First-principles data

Task: estimate the DFT (PBEsol) result for tetragonal Fe4CoGa5 (No. 123) (remark: doubtful).
Answer: E_MCA (positive: easy axis, negative: easy plane) -0.006 meV per atom

Q: What does DFT (PBEsol) give for monoclinic YBiCu2Te4 (No. 10)?
A: The ΔE_f is -0.47 eV per atom.

Q: What does r²SCAN+rVV10 give for C10H10Br2N2Pd (C2/m)?
A: The ΔE_f is -0.14 eV per atom.

Task: estimate the optB88-vdW+SOC result for tetragonal CoNi2Ga (No. 123).
Answer: density of states within about 0.2 eV of the Fermi energy 1.105 states/eV per atom, maximum atom-resolved spin moment 1.139 Bohr magnetons and maximum absolute m_orb over all atomic sites 0.084 Bohr magnetons

Task: estimate the rVV10 result for C2H6Cd (P21/c) (remark: doubtful).
Answer: hole conductivity effective mass (directional harmonic mean) 1.432 m0

Task: estimate the mTASK result for tetragonal CuGaSiTe4 (No. 82).
Answer: calculated direct band gap 1.966 eV

Task: estimate the TASK result for monoclinic BiNbO4 (bismuth niobate) (No. 13).
Answer: calculated energy gap 3.02 eV
Experiment gives BiNbO4 (phase not stated) a band gap of 3.5 eV.

Q: What does hybrid DFT (HSE06) give for rhombohedral Sc4RuCo2Zn (No. 166)?
A: The density of states within about 0.2 eV of the Fermi energy is 0.414 states/eV per atom.